First-principles data

Calculations on cation-codoped polar orthorhombic HfO2 containing Al (6.25% of cation sites) and Nb (6.25% of cation sites) ((001) film, equibiaxial strain -2%, one SQS realization, cell contents Hf28Al2Nb2O64) with r²SCAN+rVV10 yield a density of 10.208 g/cm³ and an effective polar phonon frequency of 329 cm-1.
With r²SCAN+rVV10//rev-vdW-DF2, we obtain for CHCHC adsorbed on Ru(10-15) (remark: the same calculation in rev-vdW-DF2 missed its lab check) a formation energy (against CH4(g) and H2(g)) of 2.31 eV.
Calculations on an isolated neutral Na–Au atom pair (head-on approach along the lowest potential curve found, at the stated c.m. energy) with scalar-relativistic Hartree-Fock (remark: not checked against measurements) yield a distance of closest approach (at 1000 eV) of 0.544 Å and a distance of closest approach (at 3000 eV) of 0.3738 Å.
Calculations on W incorporated on the Si sublattice in 4H-silicon carbide [P63mc, No. 186] (4H polytype, charge +1, spin 1/2, on the quasi-cubic site of Si, about Cs symmetry, nucleus: Si with 4 C at 1.87 to 1.90 Å, 3.09 Å from the atom with the most spin) with DD-PBE0 on HSE06 geometries yield a net spin on the atom (in its Voronoi cell) of 0.022 electrons.